Computed values

crystal, symmetry, method, remark, result
BrISn(201), #62, r²SCAN+rVV10, -, specific surface energy 0.19 J m⁻²
BaBiLaO6Sr(112), #2, r²SCAN+rVV10, -, specific surface energy 1.14 J m⁻²
BaGe2(001), #62, r²SCAN, -, VBM depth below vacuum 3.18 eV
C15GeHf8N32, #1, r²SCANh, -, volume 16.3 Å^3/atom
F5Sr2(110), #72, r²SCAN, -, specific surface energy 0.57 J m⁻²
Zr3Cd3O, Fd-3m, r²SCAN, -, net spin moment 0.00 μB per atom
Mg2TlZr, #123, r²SCAN, -, volumetric mass density 6.62 g/cm³; energy above the convex hull of competing phases -37 meV atom⁻¹; energy of cohesion 2.95 eV atom⁻¹; N(EF) 0.40 per eV per atom
AlSi2Zr2, #127, r²SCAN, -, net spin moment 0.00 μB per atom
Ag2O7P2Zn, #136, r²SCAN, -, calculated band gap Eg 2.62 eV
double perovskite Ba2O6WZn(331), -, r²SCAN, -, specific surface energy 1.09 J m⁻²
Pd6S, #163, RPBE, −1.05 eV on another face, DFT-RPBE adsorption energy of atomic hydrogen minus that of OH -1.40 eV
Se3TeZn4, #160, DD-r²SCANH with spin-orbit coupling, -, calculated band gap Eg 1.56 eV